Computed values

When indium-doped GaN, rocksalt phase, doping level 16.7% of cation sites (stress-free, one quasi-random Ga40In8N48 cell) is calculated with r2SCAN+rVV10 (remark: not checked against measurements), the a lattice parameter is 4.296 Å.

When polar Pca2₁ Hf0.5Zr0.5O2 containing Sb on 6.25% of cation sites together with compensating O-site vacancies on 1.56% of O sites (stress-free, one quasi-random Hf15Zr15Sb2O63 cell) is calculated with r2SCAN+rVV10, the Sb effective coordination number is 5.0, the average first-shell bond length of Sb is 2.168 Å, the Hf effective coordination number is 6.7, the average first-shell bond length of Hf is 2.129 Å, the Zr effective coordination number is 6.6 and the average first-shell bond length of Zr is 2.144 Å.

When an antiparallel (AP) bilayer with SnS2 above HfS2 in the sliding transition from initial AbC AcB to final AbC BaC stacking (sites lettered from the bottom, anions in capitals, strained to a common lattice) is calculated with r2SCAN+rVV10 (remark: not checked against measurements), the lattice parameter is 3.641 Å, the isotropic in-plane strain imposed on the HfS2 layer is 0.38 %, the isotropic in-plane strain imposed on the SnS2 layer is -0.39 %, the change in the potential step ΔV = V(vacuum above) − V(vacuum below) is -47.2 mV, the reversible 2D polarisation P⊥ (half the absolute change in perpendicular dipole moment per unit area) is 0.209 pC/m and the interlayer binding energy (in AbC AcB stacking) is 16.24 meV/Å².

We ran r2SCAN + T-matrix and Boltzmann transport on Cu on B's site in cubic BAs (F-43m) (charge -2, no free-carrier scattering, 1e20 defects/cm³) (remark: this method missed its lab check on dopants that give free carriers) and found that its drop in κ_lat at room temperature is 90 % and its defect-induced thermal resistivity at room temperature is 6.0 m K/kW.